Simulation summary

## Ca2 Hf1 O6 Pb1 (P2_1/c, No. 14), (010) face, slab thickness = 11.6 Å
HSE06 results
calculated energy gap: 3.40 eV

## Ge2 Ni1 Pd1 (P2_1/m, No. 11), (010) face, slab thickness = 7.0 Å
HSE06 results
calculated energy gap: 0.00 eV

## Mo2 Nb2 Si10 Ta1 (Fmmm, No. 69), (001) face, slab thickness = 11.4 Å
HSE06 results
calculated energy gap: 0.00 eV

## MoPt6Ni5, (001) film, about 11 Å thick ({110} on the underlying tetragonal axes), with Co for the outermost Ni
optPBE-vdW results
calculated energy gap: 0.00 eV

## AgBiSTe (P4/nmm), (100) surface, 4.7 Å film
HSE06 results
calculated energy gap: 1.08 eV

## Br6 In1 Sn1 Y1 (P312, No. 149)
HSE06 results
calculated energy gap: 3.44 eV

## Mn4Co3Ni (I4/mmm), (100) surface, 4.0 Å film
HSE06 results
calculated energy gap: 0.00 eV

## Au3 Cu1 Pd2 Sn6 (C2/m, No. 12), (110) face, slab thickness = 4.1 Å
r2SCAN results
calculated energy gap: 0.00 eV

## Cd1 Hg4 Te5 (I-4m2, No. 119)
PBEsol results
calculated energy gap: 0.00 eV
measured: Hg0.8Cd0.2Te (alloy, F-43m): band gap = 0.16 eV (298 K, optical absorption)

## Ta3S4 (P63/m)
r2SCAN results
calculated energy gap: 0.00 eV

## In1 Pd2 Zr1, (110) thin film, thickness ≈ 7 Å
r2SCAN results
calculated energy gap: 0.00 eV

## Cd1 Ga2 La2 Zn2 (C2/m, No. 12)
r2SCAN results
calculated energy gap: 0.00 eV

## Ag2 Cu1 Zn3 (Cmmm, No. 65), (010) face, slab thickness = 19.0 Å
r2SCAN results
calculated energy gap: 0.00 eV

## Sc5S2 (C2/c)
HSE06 results
calculated energy gap: 0.00 eV

## Ir1 Pt1 Si1 (F-43m, No. 216), (110) face, slab thickness = 11.9 Å
r2SCAN results
calculated energy gap: 0.00 eV

## Ir1 Sc1 Y1 Zn1 (F-43m, No. 216), (110) face, slab thickness = 4.7 Å
HSE06 results
calculated energy gap: 0.00 eV